Computed values

HSE06 predicts that tetragonal Sc2RhPt (space group No. 123) has a cell volume per atom of 17.1 Å^3/atom.
r²SCAN predicts that monoclinic GeZr2O6 (space group No. 8) has a cell volume per atom of 12.5 Å^3/atom.
r²SCAN predicts that tetragonal Zr2AgAs4 (space group No. 115) has a cell volume per atom of 19.9 Å^3/atom.
PBEsol gives trigonal CsRbBr2 (space group No. 164) (2/2 SL) a cell volume per atom of 42.9 Å^3/atom.